| compound | system | method | remark | result |
|---|---|---|---|---|
| the aqueous cleavage of the Si-O bond of Si(OH)3-OSiH3 (a cluster model of SiO2) by water (helped by NH3) | 3 further explicit waters, etchant at 1 mol/L, associative path | LC-ωPBE-D3(BJ)/SMD//B3LYP-D4 | this method missed its lab check | Gibbs energy of the reactant complex relative to the separated reactants (25 °C) 8.9 kJ/mol; Gibbs energy of the first transition state relative to the separated reactants (Si-O forms and H transfer, 25 °C) 56.2 kJ/mol; Gibbs energy of the intermediate relative to the separated reactants (adduct, 25 °C) 40.4 kJ/mol; Gibbs energy of the second transition state relative to the separated reactants (Si-O breaks, 25 °C) 64.7 kJ/mol; Gibbs energy of the product complex relative to the separated reactants (25 °C) 21.3 kJ/mol |
| the aqueous cleavage of the Si-Si bond of SiH2(OH)-Si(SiH3)2GeH3 (a cluster model of SiGe) by HF | 3 further explicit waters, etchant at 1 mol/L, associative path | ωB97M-V/SMD//B3LYP-D4 | this method missed its lab check | Gibbs energy of the reactant complex relative to the separated reactants (25 °C) 22.7 kJ/mol; Gibbs energy of the first transition state relative to the separated reactants (Si-F forms and 2 H transfers, 25 °C) 53.6 kJ/mol; Gibbs energy of the first intermediate relative to the separated reactants (adduct, 25 °C) 49.0 kJ/mol; Gibbs energy of the second transition state relative to the separated reactants (Si-Si breaks, 25 °C) 53.3 kJ/mol; Gibbs energy of the second intermediate relative to the separated reactants (with the bond broken and a new group on the center, 25 °C) 42.7 kJ/mol; Gibbs energy of the product complex relative to the separated reactants (25 °C) -83.3 kJ/mol |
| Si–H bond cleavage in the silicon cluster model Si(SiH$_3$)$_2$(OH)-H by OH⁻ in aqueous solution | associative pathway, 3 additional explicit waters, etchant concentration 1 mol/L | r2SCAN-D4/SMD//B3LYP-D4 | this method missed its lab check | Gibbs energy of the reactant complex relative to the separated reactants (25 °C) -18.9 kJ/mol; Gibbs energy of the first transition state relative to the separated reactants (Si-O forms, 25 °C) 36.8 kJ/mol; Gibbs energy of the intermediate relative to the separated reactants (adduct, 25 °C) 16.6 kJ/mol; Gibbs energy of the second transition state relative to the separated reactants (Si-H breaks and 2 H transfers, 25 °C) 27.2 kJ/mol; Gibbs energy of the product complex relative to the separated reactants (25 °C) -90.0 kJ/mol |
| the aqueous cleavage of the Ta-O bond of TaO(OH)2-OTaO(OH)2 (a cluster model of Ta2O5) by acid hydrolysis with H3O⁺ | 1 further explicit water, etchant at 1 mol/L, hydrolysis | ωB97M-V/SMD//B3LYP-D4 | this method missed its lab check; includes the metal's uptake of water; the metal may hold too few waters; with so few waters the separated reactants lie too high, so the etchant seems too reactive; forms with a further bridge, which can be much lower, were left out | Gibbs energy of the reactant complex relative to the separated reactants (25 °C) -58.8 kJ/mol; Gibbs energy of the product complex relative to the separated reactants (25 °C) -0.6 kJ/mol |